| Crystal | Space group | Functional | Result |
|---|---|---|---|
| monoclinic La1 Li1 O12 P4 | C2/c | r2SCAN meta-GGA | energy of the next conduction band above the lowest one 0.00 eV; hole eff. mass 32 m_0; effective hole mass for density of states calculations 22 m_0; effective DOS Nv (T = 300 K) 2.7e+21 per cm³; energy separation ΔE to the next valence band 0.00 eV |
| LiCuPu2O8 | Cmmm | HSE06 hybrid DFT | calculated band gap 0.4 eV |
| Sr2La4Bi3N2 | I4/mmm | r2SCAN+rVV10 | bare conduction-electron plasma energy Ep 1.78 eV; lowest bare plasma energy over all polarisations 0.45 eV; energy of the lowest plasmon mode 0.70 eV; photon-energy span of the clear window above the plasmon 0.38 eV; percentage of solar radiation absorbed by an opaque slab 66 %; light transmittance τv of a 10 nm layer 46 % |
| BaNiIrGa | R3m | r2SCAN meta-GGA | intensity reflection coefficient at 450 nm 44 %; intensity reflection coefficient at 550 nm 52 %; intensity reflection coefficient at 633 nm 56 %; intensity reflection coefficient at 650 nm 55 % |